First-principles data

With RPBE//rev-vdW-DF2, we obtain for SiFI3/Mo5Si3(110) (Si-terminated) (remark: the same calculation in rev-vdW-DF2 missed its lab check) an energy of adsorption (negative = exothermic) of 0.42 eV and a formation energy referenced to gas-phase HF, SiH$_{4}$, HI and H$_{2}$ of -2.39 eV. Calculations on AlH3(N(CH3)3) adsorbed on Al-terminated RuAl(100) precovered with 2.5 Me-amd per nm² (1.61 nm² cell, Me-amd: N,N'-dimethylacetamidinate) with r2SCAN+rVV10//rev-vdW-DF2 (remark: the same calculation in rev-vdW-DF2 missed its lab check on clean surfaces) yield an energy of adsorption (negative = exothermic) of -1.78 eV.